Within LC-ωPBE + transition-state theory with a kT/h prefactor, a Si dangling bond (backed by three Si, a centre of the Pb family) near the interface of Si(001)/Si2N2O interface (0.8 Å into the Si from interface 1, total charge 0, reaction: Si• + HF → Si-F + H) (remark: one path at one site in one model; the released atom ends up bonded, not free; an end point may not be fully relaxed; not checked against measurements) is found to have a base-10 logarithm of the reverse rate constant (s⁻¹) including zero-point energy at 125 °C of -12.8 and a base-10 logarithm of the reverse rate constant (s⁻¹) including zero-point energy at 400 °C of -2.1.
Ag at an interstitial site (Ag_i) in 4H-carborundum (M_tot = 0 μ_B at q = +1, M_tot = 1 μ_B at q = 0) was studied in r²SCAN (remark: one charge is never the lowest (negative U); such energies were too low in their lab check), where its vertical absorption energy for exciting an electron from the defect at charge 0 to the conduction band equals 1.46 eV and its classical (Franck-Condon) emission energy for radiative hole capture at charge 0 equals 1.14 eV.
S at an interstitial site (S_i) in titanium(III) nitride [Fm-3m, No. 225] (energetically most favorable site, S dislodges N and takes its place, 6 Ti and 6 N around S, host N moved off regular sites) was studied in r²SCAN, where its q_Bader(S) equals -1.32 e and its Bader atomic volume of sulfur equals 16.3 Å³.
Within rev-vdW-DF2, the NH3(ads) layer on C49-TiSi2(021) (Si-term., a < c < b) (periodic surface cell of 1.36 square nanometres) (remark: not checked against measurements) is found to have a mean energy of adsorption per adsorbed species at 0.7 nm⁻² (more negative = stronger binding, zero = unbound) of -0.76 eV, a mean energy of adsorption per adsorbed species at 3.7 nm⁻² (more negative = stronger binding, zero = unbound) of -0.53 eV and a mean energy of adsorption per adsorbed species at 5.9 nm⁻² (more negative = stronger binding, zero = unbound) of -0.33 eV.
Within r2SCAN+rVV10, pseudomorphic Os on bare TaC(100) (3 monolayers) is found to have a vacuum level relative to the Fermi level of 4.65 eV, a minimum first-layer–substrate C distance of 2.01 Å, a Bader partial charge per atom in the first layer of -0.21 e, an absolute Hirshfeld spin moment per atom of the top layer of 0.15 Bohr magnetons and a d-band center of the top layer relative to the Fermi level of -1.82 eV.
Within rev-vdW-DF2 with spin-orbit coupling, MoSe2 (4 layers, stacked AbA BcB AbA BaB) (atomic planes listed from the bottom, A/B/C for anions and a/b/c for cations) (remark: not checked against measurements) is found to have a calculated E_g of 0.91 eV.
BO adsorbed on Al/Ni-terminated NiAl(110) was studied in rev-vdW-DF2, where its adsorbate net charge from Bader charge analysis equals -0.82 e, its ΔΦ (after minus before adsorption) at one adsorbate per 0.94 nm² equals 0.18 eV and its ω_max of the adsorbate (harmonic) equals 1393 cm⁻¹.
A Ga atom (neighbours O at 1.87, 1.87 and 1.87 Å; H at 1.53 Å; nearest metal Zn at 3.02 Å; 1.53 Å from the defect) at an O vacancy holding one H (charge +1; as H on metal; the missing O was bonded to 1 In and 3 Zn; nearest metals Zn at 1.9 Å, Zn at 2.3 Å, In at 2.6 Å, Zn at 2.9 Å and Ga at 3.2 Å) in amorphous InGaZnO4 quenched at 270 K/ps was studied in LAK ΔSCF on r2SCAN geometries (remark: not checked against measurements; a learned potential made the glass; includes a lasting rearrangement of the glass; without the cell's charged background, about 0.2 eV higher per unit of positive charge), where its gallium 2p core-level binding energy minus its mean value in the film without defects equals -0.79 eV.
Within PBEsol, the band of the Si-I stretch of I bonded to Si (mixed with the skeletal bend at SiH2 bonded to I and O; one mode per cell) at the reacting site after the step O-H* + SiH2I2 → O-SiH2I* + HI on amorphous SiO2 with 4.1 OH per nm² (1.5 nm² cell) (remark: not checked against measurements; one small patch, and a learned potential made the glass; the product may have lower forms; less sure, as it couples to atoms that were held; rough, from few k-points) is found to have an integrated IR absorption intensity per cell, summed over both in-plane polarisations of 110 km/mol.
Within r2SCAN-D4//ωB97X-D3(BJ), the gas-phase dissociative electron attachment e⁻ + CoMe(CO)2 → Co(CO)2⁻ + CH3 (remark: not checked against measurements; a ground state's spin is unsure) is found to have a thermochemical onset at 0 K of 0.75 eV.
Within r2SCAN-D4//PBE0-D3(BJ), the gas-phase reaction ZrH3 → ZrH2 + H (remark: not checked against measurements; a ground state's spin is unsure) is found to have an enthalpy of bond dissociation at 298 K of 292.4 kJ mol⁻¹.
Within LAK on r2SCAN geometries, the F-43m SiGe host with boron incorporated at 3.7% of the silicon lattice positions (8.7×10²⁰ cm⁻³) (ordered alloy phase, periodic dopants in the neutral charge state, undoped r2SCAN lattice vectors, spin-orbit effects omitted) (remark: not checked against measurements) is found to have a Fermi level depth below the valence band maximum (undoped host, rigid-band approximation, same hole concentration) of 0.321 eV and a N(E_F) of the undoped host with rigid bands at the same hole concentration of 4.4e+21 per eV per cm³.
Within transition-state theory on ωB97M-V//r2SCAN+rVV10, the reaction C3H9Si* + H2 → C3H10Si + H* at a full inhibitor layer of (dimethylamino)trimethylsilane (bound by SiMe3(NMe2) + H* → SiC3H9* + C2H7N; 2.7 per nm²) on amorphous Al2O3 with 7.2 OH per nm² (1.11 nm² cell, gas at 10 Pa) (remark: r2SCAN+rVV10 missed its lab check on layers' densities and losses; one patch of a glass that a learned potential made; the slab has a lower form; with estimated vibrations) is found to have a lg(k/s⁻¹) for the reaction starting from the adsorbed state, 250 °C of -13.5.
the short-circuited NbN(111)/wz-Ga0.67Sc0.33N(0001)/NbN(111) heterostructure with each electrode terminated by its N plane (8 cation layers thick, ordered alloy with zigzag minority-cation chains, rocksalt NbN strained to match the film, abrupt interfaces, single domain, layers numbered from the interface the polarization points away from) was studied in r2SCAN+rVV10 (remark: not checked against measurements; the electrode is strained by up to 6.2%; an electrode reconstructed), where its local density of states at the Fermi energy in cation plane 7 equals 0.0013 per eV per cation and its local density of states at the Fermi energy in cation plane 8 equals 0.011 per eV per cation.
A C atom (in C5H5Co; bonded to H, 2 C and Co; one of 5 alike) of reacted CoCp(CO)2 (split into C5H5Co (on Ir) and 2 × CO (on Ir)) on bare Ir(111) surface (adsorbate coverage of 0.98 per nm²) was studied in PBEsol ΔSCF on r2SCAN+rVV10 geometries (remark: not checked against measurements; other products may be lower), where its core-level C 1s binding-energy shift (relative to C bonded to H, 2 C and Co in gaseous CoCp(CO)2, after adding the adsorbate-free surface's work function) equals -1.34 eV.
CHCHC on O-precovered Rh(211) (5.6 O/nm²) (periodic surface cell of 1.07 square nanometres) was studied in optB88-vdW//rev-vdW-DF2 (remark: the same calculation in rev-vdW-DF2 missed its lab check on clean surfaces; the search may have missed a lower arrangement of the layer), where its E_f (vs. CH4(g), H2(g)) equals 3.28 eV and its change in adsorption energy relative to the clean surface (positive = weaker binding) equals 0.79 eV.
Within r2SCAN+rVV10//rev-vdW-DF2, F adlayer on the Mo(111) surface (periodic surface cell of 1.2 square nanometres) (remark: the surface itself rearranges) is found to have an adsorbate formation energy averaged over the layer, 17.5 nm⁻², with the chemical potential set by F2(g) of -3.84 eV and an adsorbate formation energy averaged over the layer, 20.0 nm⁻², with the chemical potential set by F2(g) of -3.77 eV.
Within r2SCAN ΔSCF on r2SCAN+rVV10 geometries, a surface N atom (bonded to 3 H and Si; donating an H bond to Br, donating an H bond to N; level with the adsorbate-free surface's top heavy atom) beside reacted HBr (split into Br (with no bond to the surface) and H (on N)) on NH2/H-terminated Si(100)-(2×1) (one of each per dimer, all NH2 on the same side of the dimer row) (adsorbate coverage of 0.85 per nm²) (remark: its lab check passed, but had no case like this; other products may be lower) is found to have a binding energy E_b of the nitrogen 1s level with respect to the vacuum level of the surface without adsorbates (calibrated to one measured line) of 404.67 eV.
Within PBEsol, an In-on-Zn substitution (In_Zn) in zinc monoxide (defect charge of +1) is found to have a nearest-neighbor In–O distance (3 O atoms) of 2.06 Å, an In–O stretching force constant for the 3 nearest O neighbors of 10.5 eV/Å², a distance between In and its 4th closest O neighbour of 2.07 Å and an In–O stretching force constant for the 4th nearest O atom of 9.6 eV/Å².
the gas-phase dissociative electron attachment e⁻ + TaCl5(thf) → TaCl4(thf) + Cl⁻ (thf: tetrahydrofuran) was studied in r2SCAN-D4//ωB97X-D3(BJ) (remark: not checked against measurements), where its thermochemical onset at 0 K equals 0.31 eV.
An O atom (bonded to 3 In and 1 Ga; 2.92 Å from the defect) at an O vacancy holding one H (charge -1; as H on metal; the missing O was bonded to 1 In, 1 Ga and 1 Zn; nearest metals Zn at 1.9 Å, In at 2.2 Å, Ga at 2.4 Å, Ga at 3.0 Å and Ga at 3.4 Å) in amorphous In-Ga-Zn oxide (In:Ga:Zn = 2:1:1) was studied in HSE06 on r2SCAN geometries (remark: such values missed their lab check; a learned potential made the glass; metals trap two of the electrons, and in HSE06 such forms are almost never as stable as charge +1; includes a lasting rearrangement of the glass), where its ¹⁷O quadrupolar coupling constant C_Q equals -2.73 MHz.
A Cl atom (bonded to Al, and to Ni of the surface) of intact adsorbed AlCl3 on bare NiSi(010), in the setting Pnma, whose b is the shortest axis (coverage 0.89 per nm²) was studied in r2SCAN on r2SCAN+rVV10 geometries (remark: the thin slab distorts; the surface is metastable, as it has a lower form), where its net Bader charge of the chlorine atom in the ground state equals -0.74 e, its q_Bader(Cl) with the core hole (hole charge included) equals -0.09 e and its ΔN_Bader of the adsorbate (core-hole state minus ground state, overestimates charge transfer) equals 0.49.
an O vacancy with added H near the interface of amorphous Al2O3 on amorphous InGaZn4O7 (0.2 Å into the amorphous InGaZn4O7 from interface 2) was studied in r²SCAN (remark: one site in one model; shallow levels aren't counted; the passivant doesn't stay bonded at the defect; includes a wider rearrangement of the stack), where its lowest-formation-energy charge state across the whole amorphous InGaZn4O7 band gap equals 3 e.
The reaction O-H* + Hf(NEtMe)4 → O-Hf(NEtMe)3* + HNEtMe (first ligand exchange) on hydroxylated m-HfO2(-111) (2.3 terminal OH nm⁻², 2.3 bridging OH nm⁻²) (1.31 nm² simulation cell) was studied in transition-state theory on ωB97M-V//r2SCAN+rVV10 (remark: r2SCAN+rVV10 missed its lab check on barriers; a lower path may exist), where its log k (base 10, s⁻¹) referenced to the adsorbed state, T = 100 °C equals 10.1, its log k (base 10, s⁻¹) referenced to the adsorbed state, T = 200 °C equals 10.6, its log k (base 10, s⁻¹) referenced to the adsorbed state, T = 300 °C equals 11.0 and its log k (base 10, s⁻¹) referenced to the adsorbed state, T = 400 °C equals 11.3.
Within ωB97X-D3(BJ), the reactant complex of the gas-phase abstraction Pt(CH3)2(cod) + OH → Pt(CH2)(CH3)(cod) + H2O (doublet; cod: 1,5-cyclooctadiene) is found to have an entropy with respect to the infinitely separated reactants (298 K, 1 bar) of -143.6 J/(mol K), an internuclear distance R(Pt–O) of the additional bond between the two reactant fragments of 2.00 Å, a Mayer bond order of the additional Pt–O bond between the two reactants of 0.86, a Hirshfeld partial charge summed over the first reactant's atoms of 0.31 e and a total spin population on the atoms of the first reactant of 0.89.
an isolated pair of neutral Ir and Hg atoms (lowest electronic state found, the interaction energy over the bare nuclei's repulsion) was studied in scalar-relativistic r2SCAN (remark: not checked against measurements; lacks spin-orbit coupling, which matters here), where its screening function φ(1.2 Å) equals 0.00194, its screening function φ(1.3 Å) equals 0.00137, its screening function φ(1.4 Å) equals 0.000956, its screening function φ(1.5 Å) equals 0.000666, its screening function φ(1.6 Å) equals 0.000460 and its screening function φ(1.8 Å) equals 0.000206.
Within r²SCAN, amorphous indium gallium zinc oxide (In:Ga:Zn = 5:1:6 in atomic ratio) with interstitial oxygen (at a site where it rests at charge 0 as a peroxide ion, with O bonded to Ga at 1.88 Å, In at 2.37 Å, and O bonded to Zn at 2.01 Å, Zn at 2.12 Å, In at 2.36 Å) (remark: a learned potential made the glass; not checked against measurements, and a related check on crystals missed; one site in one model; includes a lasting rearrangement of the glass) is found to have a transition level ε(-2/0) measured from the VBM of 0.34 eV.
Within scalar-relativistic r2SCAN, a two-atom system of uncharged As and Zr in free space (lowest electronic state found, unrestricted calculation) is found to have a ⟨S²⟩ at 0.3 Å of 0.76, a ⟨S²⟩ at 0.35 Å of 0.81, a ⟨S²⟩ at 0.4 Å of 0.75, a ⟨S²⟩ at 0.45 Å of 0.75, a ⟨S²⟩ at 0.5 Å of 0.75 and a ⟨S²⟩ at 0.6 Å of 0.75.
the H-loss channel forming RhO⁻ in DEA to gaseous Rh(O)H was studied in CCSD(T)//ωB97X-D3(BJ) (remark: not checked against measurements; some of this molecule's thresholds have a large triples correction; spin-contaminated), where its thermochemical onset at 0 K equals 1.04 eV.
V_O near the SiO2/Si0.5Ge0.5(001) interface, Si0.5Ge0.5 strained to Si (0.1 Å from interface 2 on the Si0.5Ge0.5 side, site with 2 Si neighbors) was studied in r²SCAN (remark: one site in one model; shallow levels aren't counted), where its q (E_VBM ≤ E_F ≤ E_CBM, Si0.5Ge0.5) equals 0.00 e.
Within r2SCAN+rVV10, the reaction MoCl5 → MoCl4* + Cl* (dissociative adsorption) on bare Cu(111) surface (0.88 nm² simulation cell) is found to have a transition-state interatomic distance of the Mo–Cl bond broken in the reaction of 3.43 Å and a lower bound on the imaginary mode frequency at the first-order saddle point of 36 cm⁻¹.
Within HSE06, a vacancy of O next to interstitial H in HfSiO4 [I41/amd] (charge 0, spin 1/2, about Cs symmetry, nucleus: Si with 1 H at 1.47 Å and 3 O at 1.62 Å, 3.18 Å from the atom with the most spin) (remark: this charge is never the stable one) is found to have a N↑ − N↓ in the atom's Voronoi cell of 0.059 electrons, a PAW-sphere s spin population of the atom of 0.034 electrons, a site-projected net spin of p character (PAW sphere) of 0.027 electrons and a d-projected spin magnetization within the atom's PAW sphere of 0.009 electrons.